Calculated properties

We ran HSE12s on a (010) slab of orthorhombic Co4Ni (Immm, no. 71) (7.0 Å film) (remark: doubtful: the cells may be in different spin or electronic states, so their differences needn't come from the stated change) and found that its density of states within about 0.2 eV of the Fermi level is 0.220 states/eV per atom, its spin polarisation near the Fermi level is 11.52 % and its largest spin moment on one atom is 2.435 μB.

When the (11-20) surface of CoAuIn3 (P3m1) (9.0 Å film) is calculated with PBEsol, the density of states within about 0.2 eV of the Fermi level is 0.544 states/eV per atom.

When RhCoCuAl3 (Amm2) is calculated with HSE06, the density of states within about 0.2 eV of the Fermi level is 0.389 states/eV per atom.

When Y2IrNi (Amm2) is calculated with HSE12s, the density of states within about 0.2 eV of the Fermi level is 0.530 states/eV per atom and the mean Fermi velocity is 4.477 10⁵ m/s.

We ran PBEsol on a (101) slab of tetragonal Sc5Si3 (I4/mcm, no. 140) (4.8 Å film) and found that its density of states within about 0.2 eV of the Fermi level is 1.301 states/eV per atom.

We ran r2SCAN on a (100) film of SrAu4ZnIn (about 7 Å thick, with Pt for the outermost Au) and found that its density of states within about 0.2 eV of the Fermi level is 0.439 states/eV per atom.

When the (11-20) surface of Ni2AuInSb (P3m1) (6.3 Å film) is calculated with HSE06, the density of states within about 0.2 eV of the Fermi level is 0.467 states/eV per atom.

We ran BLYP on the (10-10) surface of MnHfSb2 (P-3m1) (10.3 Å film) and found that its density of states within about 0.2 eV of the Fermi level is 0.651 states/eV per atom, its spin polarisation near the Fermi level is 6.90 % and its largest spin moment on one atom is 3.628 μB.

We ran PBEsol on a (110) slab of cubic HfCu2In (Fm-3m, no. 225) (8.9 Å film) and found that its density of states within about 0.2 eV of the Fermi level is 0.465 states/eV per atom.

We ran HSE06 on a (110) slab of tetragonal Ta3Mn (P4/mmm, no. 123) (4.4 Å film) and found that its density of states within about 0.2 eV of the Fermi level is 0.644 states/eV per atom.

We ran LDA on Ti4Co (I4/m) and found that its density of states within about 0.2 eV of the Fermi level is 1.338 states/eV per atom.

We ran HSE06 on rhombohedral NiB4 (R-3m, no. 166) and found that its density of states within about 0.2 eV of the Fermi level is 0.113 states/eV per atom.

We ran HSE06 on TiCoSi4 (R-3m) and found that its density of states within about 0.2 eV of the Fermi level is 0.228 states/eV per atom.

When a (100) slab of tetragonal V8Cr (I4/mmm, no. 139) (8.8 Å film) is calculated with HSE03, the density of states within about 0.2 eV of the Fermi level is 0.834 states/eV per atom.

When the (100) surface of Nb3Rh7 (C2/m) (6.9 Å film) is calculated with PBEsol, the density of states within about 0.2 eV of the Fermi level is 0.769 states/eV per atom.

When a (100) slab of tetragonal Nb2Ir2In (P4/mbm, no. 127) (11.5 Å film) is calculated with r2SCAN, the density of states within about 0.2 eV of the Fermi level is 0.728 states/eV per atom.

We ran LDA on the (001) surface of NbMo2 (I4/mmm) (14.3 Å film) and found that its density of states within about 0.2 eV of the Fermi level is 1.167 states/eV per atom.

When trigonal WCr3Al2C2 (P3m1, no. 156) is calculated with r2SCAN, the density of states within about 0.2 eV of the Fermi level is 0.702 states/eV per atom, the shear modulus (Hill average) is 143.9 GPa, the Young's modulus (Hill average) is 351.7 GPa, the elastic constant C11 is 401.1 GPa, the elastic constant C12 is 101.7 GPa and the elastic constant C13 is 126.9 GPa.

We ran HSE06 on rhombohedral NiCu (R-3m, no. 166) and found that its density of states within about 0.2 eV of the Fermi level is 0.424 states/eV per atom, its spin polarisation near the Fermi level is -49.40 % and its largest spin moment on one atom is 0.901 μB.

When Ba5Ca (Amm2) is calculated with BEEF-vdW, the density of states within about 0.2 eV of the Fermi level is 1.601 states/eV per atom.

We ran HSE12s on the (101) surface of Sc4ZrNi5 (P4/mmm) (9.2 Å film) and found that its density of states within about 0.2 eV of the Fermi level is 0.560 states/eV per atom.

We ran HSE03+SOC on a (11-20) slab of hexagonal WMo2CrN4 (P-6m2, no. 187) (5.6 Å film) (remark: doubtful) and found that its density of states within about 0.2 eV of the Fermi level is 0.387 states/eV per atom.

When a (11-20) slab of trigonal NiAgCu2In2 (P3m1, no. 156) (8.8 Å film) is calculated with PBEsol, the density of states within about 0.2 eV of the Fermi level is 0.431 states/eV per atom.

When the (11-20) surface of SrLaZn2Si2 (P-3m1) (6.3 Å film) is calculated with WC, the density of states within about 0.2 eV of the Fermi level is 0.612 states/eV per atom.